Simulation summary

When a 2D slab of FeBr₂ (+3% equibiaxial in-plane strain) is calculated with MACE-MPA-0 (machine-learned potential), the minimum optical phonon frequency ω_min at the Γ point (imaginary modes negative) is 76.25 cm-1.
When GeSi₃ in R3m, #160 (under 4 GPa pressure) is calculated with DFT (PBEsol), the minimum optical phonon frequency ω_min at the Γ point (imaginary modes negative) is 80.69 cm-1.
When PrHg₂ in P6/mmm, #191 is calculated with DFT (r2SCAN) (remark: not the ground state), the minimum optical phonon frequency ω_min at the Γ point (imaginary modes negative) is 48.61 cm-1.
When CaSc₂SnO₆ in R3̄, #148 is calculated with DFT (PBE), the minimum optical phonon frequency ω_min at the Γ point (imaginary modes negative) is 153.2 cm-1.
We ran DFT (r2SCAN) on MgCdZnO3 in P3m1 (-0.5% biaxial strain in the (0001) plane) and found that its minimum optical phonon frequency ω_min at the Γ point (imaginary modes negative) is 28.31 cm-1.
We ran RPBE on TaIrO₄ in P2₁/c, #14 and found that its minimum optical phonon frequency ω_min at the Γ point (imaginary modes negative) is -120.2 cm-1.
We ran DFT (PBEsol) on AlNO₄ in P3₁21, #152 and found that its minimum optical phonon frequency ω_min at the Γ point (imaginary modes negative) is 87.66 cm-1.
When La₂PdNiGa₄ in Amm2, #38 is calculated with PET-OMat-S (machine-learned potential), the minimum optical phonon frequency ω_min at the Γ point (imaginary modes negative) is 52.86 cm-1.
When Zr₂WVN₄ in Cm, #8 is calculated with PET-OMAD-S (machine-learned potential), the minimum optical phonon frequency ω_min at the Γ point (imaginary modes negative) is 139.8 cm-1.
We ran SevenNet-0 (machine-learned potential) on NbTiCo₄ in F4̄3m, #216 and found that its minimum optical phonon frequency ω_min at the Γ point (imaginary modes negative) is 62.17 cm-1.
We ran DFT (PBE) on RbCuTe in P4/nmm, #129 (-0.5% equibiaxial strain in (001)) and found that its minimum optical phonon frequency ω_min at the Γ point (imaginary modes negative) is -29.21 cm-1.
When YScIn2N4 in Pmmm (+3% uniaxial strain along [001]) is calculated with PET-MAD-S 1.6 (machine-learned potential), the minimum optical phonon frequency ω_min at the Γ point (imaginary modes negative) is 103.5 cm-1.
When Zr₂N₂S in P6₃/mmc, #194 (uniaxially strained by +3% along [11̄00]) is calculated with DFT (r2SCAN), the minimum optical phonon frequency ω_min at the Γ point (imaginary modes negative) is 64.37 cm-1, the average high-frequency dielectric constant is 8.562 and the n_avg (long-wavelength limit, mean over directions) is 2.926.
We ran PET-MAD-S 1.6 (machine-learned potential) on alpha-Ti (+2.4% equibiaxial strain in (0001)) and found that its minimum optical phonon frequency ω_min at the Γ point (imaginary modes negative) is 110.8 cm-1.
When Sr2CP2Cl2 in C2/m (-3% biaxial strain in the (001) plane) is calculated with DFT (PBE), the minimum optical phonon frequency ω_min at the Γ point (imaginary modes negative) is 50.40 cm-1.
When HfPtS₄ in P2/m, #10 (+0.75% equibiaxial strain in (100)) is calculated with SevenNet-0+D3(BJ) (machine-learned potential), the minimum optical phonon frequency ω_min at the Γ point (imaginary modes negative) is 42.69 cm-1.
We ran PET-OMat-S (machine-learned potential) on Ni₃Cd₄ in C2/m, #12 and found that its minimum optical phonon frequency ω_min at the Γ point (imaginary modes negative) is 52.86 cm-1.
We ran PET-MAD-S 1.6 (machine-learned potential) on MgHg₅S₃Se₃ in P3m1, #156 and found that its minimum optical phonon frequency ω_min at the Γ point (imaginary modes negative) is 16.31 cm-1.
We ran MACE-MPA-0 (machine-learned potential) on InN (+0.5% equibiaxial strain in (0001)) and found that its minimum optical phonon frequency ω_min at the Γ point (imaginary modes negative) is 91.76 cm-1.
When CsCdI₂Br in Pmmm, #47 (uniaxially strained by +2.4% along [010]) is calculated with PET-MAD-S 1.6 (machine-learned potential), the minimum optical phonon frequency ω_min at the Γ point (imaginary modes negative) is 29.49 cm-1.
When LiNiO₆Cl in P312, #149 is calculated with SevenNet-l3i5 (machine-learned potential), the minimum optical phonon frequency ω_min at the Γ point (imaginary modes negative) is -311.2 cm-1.
We ran DFT (PBE) on CdMnS₂ in P3m1, #156 (remark: not the ground state) and found that its minimum optical phonon frequency ω_min at the Γ point (imaginary modes negative) is 53.06 cm-1.
When NbP in I4₁md, #109 is calculated with RPBE, the minimum optical phonon frequency ω_min at the Γ point (imaginary modes negative) is 176.9 cm-1.
When In₃GaSbP₃ in R3m, #160 (-1% equibiaxial strain in (0001)) is calculated with PET-OMAD-S (machine-learned potential), the minimum optical phonon frequency ω_min at the Γ point (imaginary modes negative) is 48.16 cm-1.